Computed values

AlSb (F-43m) with C on 6.25% of the Sb sites (1.1×10²¹ cm⁻³), periodic array of neutral dopants, at the undoped r2SCAN+rVV10 lattice, no spin-orbit coupling
functional: LAK on r²SCAN geometries
remark: not checked against measurements
Fermi level below the valence band edge: 0.221 eV
Fermi level below the conduction band edge: 1.773 eV

3C-gallium phosphide, Li_Ga, charge -1, spin 1/2, about C3v symmetry, nucleus: Ga with 4 P at 2.36 to 2.37 Å, 4.39 Å from the atom with the most spin, mean of 3 alike
functional: HSE06
remark: the isotropic part lacks core polarization
isotropic ⁶⁹Ga hyperfine coupling a: -13.9 MHz
axial ⁶⁹Ga hyperfine coupling b (A∥ = a + 2b): -0.31 MHz

third intermediate in the aqueous cleavage of the Zr-N bond of Zr(OH)3-NHZr(OH)3 (a cluster model of the oxidised surface of a nitride of Zr) by H2O2 (keeping its O-O bond), 3 further explicit waters, etchant at 1 mol/L, a path on which the metal first binds the new group; at this point: with the bond whole and a new group other than water on the metal
functional: ωB97M-V/SMD//B3LYP-D4
Zr-N Wiberg bond order (bond to the leaving group): 0.47

θ-Al2O3 (C2/m), Ga on Al's site next to a vacancy of Al, charge -2, spin 1/2, on the Al site with 4 O at a mean 1.77 Å and the Al site with 4 O at a mean 1.77 Å, about C1 symmetry, nucleus: Al with 6 O at 1.84 to 2.05 Å, 1.89 Å from the atom with the most spin
functional: DD-PBE0 on HSE06 geometries
quadrupole coupling eQVzz/h of ²⁷Al: 4.01 MHz
net spin on the atom (in its Voronoi cell): -0.006 electrons

Mo(110) (clean), band of the B-Cl stretch of Cl bonded to B and two Mo (mixed with the Mo-B stretch of B bonded to two Cl and three Mo; B-Cl stretch of Cl bonded to B and Mo; one mode per cell) at the reacting site after the step BCl3 → BCl2* + Cl*, computational cell 1.1 nm² in area
functional: r²SCAN+rVV10
remark: such values missed their lab check in r2SCAN+rVV10; the product may have lower forms
harmonic wavenumber: 537 cm-1

titanium interstitial (Ti_i) in the vicinity of the Si(001)–SiO₂ interface (structural model 2), 1.0 Å into the Si from interface 1, bonded to 3 O + 1 Si at charge +2, bonded to 3 O + 1 Si at charge -1
functional: TASK
remark: one site in one model; one charge is only metastable
transition level above valence band of Si (0/-1): 1.08 eV

clean Si(100)-p(2×2) buckled-dimer surface after addition of 0.8 HCl per nm², recoil ejection of H from the surface, T = 0 K, cell area A = 1.18 nm², outward recoil ⊥ surface, H bound to 1 surface Si, height −0.49 Å relative to the topmost atom
functional: PBEsol on r²SCAN geometries
remark: the same calculation in r2SCAN missed its lab check on differences between elements' cohesive energies
frozen-atom removal energy (to take neutral H far away with every atom frozen): 3.47 eV

initially clean Ru(101̄0) after adsorption of 6.5 I atoms per nm², removal of one surface atom as Ru(g), periodic surface cell, 0.92 nm² in area
functional: RPBE//r²SCAN+rVV10
remark: not checked against measurements; an upper bound; its electronic state is in doubt; r2SCAN+rVV10's magnetism here may be an artefact
removal energy (at the easiest site found, with any ligands taken from the surface): 6.66 eV